| compound | space group | system | functional | remark | result |
|---|---|---|---|---|---|
| 4H-silicon carbide | P6<sub>3</sub>mc, no. 186 | substitutional Pt on the Si site, 4H polytype, Si(h) site, q = +2, no phonon-carrier scattering, defect concentration 1×10²⁰ cm⁻³, directionally averaged | r²SCAN + T-matrix and Boltzmann transport | this method missed its lab check on dopants that give free carriers; the defect's scattering is probably a little low | lattice thermal conductivity at 300 K with a boundary scattering length of 20 nm 25.2 W/m-K; lattice thermal conductivity at 300 K with a boundary scattering length of 100 nm 53.8 W/m-K; lattice thermal conductivity at 300 K with a boundary scattering length of 1000 nm 83.7 W/m-K |
| ZnInGaO<sub>4</sub> (indium gallium zinc oxide) | R3m, no. 160 | substitutional N on the O site, ordered configuration, O site (3 Ga, 1 Zn neighbors), charge state q = 0, 1 unpaired e⁻, n<sub>def</sub> = 1 × 10²⁰ cm⁻³, isotropic average | r²SCAN + T-matrix and Boltzmann transport | this method missed its lab check; leaves out scattering by the defect's spin or reorientation; the real, disordered material conducts heat much less well | lattice thermal conductivity at 300 K with a boundary scattering length of 20 nm 5.68 W/m-K; lattice thermal conductivity at 300 K with a boundary scattering length of 100 nm 10.2 W/m-K; lattice thermal conductivity at 300 K with a boundary scattering length of 1000 nm 17.3 W/m-K |
| cubic diamond (carbon) | - | Cr interstitial defect, uncharged | PBEsol (partly with r²SCAN force constants) + T-matrix and Boltzmann transport | the same calculation in r2SCAN missed its lab check; from a small supercell, whose images affect the defect strongly; rough, as a distortion around the defect is nearly unstable | κ<sub>ph</sub> (T = 300 K, n<sub>def</sub> = 1 × 10¹⁷ cm⁻³) 2270 W/m-K; phonon thermal conductivity at 300 K and a defect density of 1 × 10¹⁸ cm⁻³ 2000 W/m-K; phonon contribution to the thermal conductivity at 300 K with 1 × 10¹⁹ defects per cm³ 1040 W/m-K; lattice thermal conductivity at 300 K for a defect concentration of 1 × 10²⁰ cm⁻³ 251 W/m-K |
| corundum (aluminum oxide) | - | substitutional Br on the O site, direction-averaged, defect charge +1, carrier-phonon scattering not included | PBEsol (partly with r²SCAN force constants) + T-matrix and Boltzmann transport | the same calculation in r2SCAN missed its lab check on dopants that give free carriers; the defect's scattering is probably a little low | κ<sub>ph</sub> (T = 300 K, n<sub>def</sub> = 1 × 10¹⁷ cm⁻³) 36.4 W/m-K; phonon thermal conductivity at 300 K and a defect density of 1 × 10¹⁸ cm⁻³ 36.3 W/m-K; phonon contribution to the thermal conductivity at 300 K with 1 × 10¹⁹ defects per cm³ 34.8 W/m-K; lattice thermal conductivity at 300 K for a defect concentration of 1 × 10²⁰ cm⁻³ 26.7 W/m-K; κ<sub>L</sub> at 300 K with 1 × 10²¹ defects/cm³ 13.4 W/m-K |
| wurtzite gallium(III) nitride | - | substitutional Ir on the Ga site, charge state +2, free-carrier scattering neglected, defect concentration 1 × 10²⁰ cm⁻³, directionally averaged | HSE06 (partly with r²SCAN force constants) + T-matrix and Boltzmann transport | the same calculation in r2SCAN missed its lab check on dopants that give free carriers; the defect's scattering is probably a little low; from a small supercell, whose images affect the defect strongly | lattice thermal conductivity at 300 K with a boundary scattering length of 20 nm 15.3 W/m-K; lattice thermal conductivity at 300 K with a boundary scattering length of 100 nm 29.6 W/m-K; lattice thermal conductivity at 300 K with a boundary scattering length of 1000 nm 47.8 W/m-K |
| wurtzite aluminum nitride | P6<sub>3</sub>mc, no. 186 | substitutional Ta on the Al site, charge state +2, free-carrier scattering neglected, defect concentration 1 × 10²⁰ cm⁻³, directionally averaged | PBEsol (partly with r²SCAN force constants) + T-matrix and Boltzmann transport | the same calculation in r2SCAN missed its lab check on dopants that give free carriers | κ<sub>lat</sub> at 300 K with the defects modeled as pure mass disorder 113 W/m-K |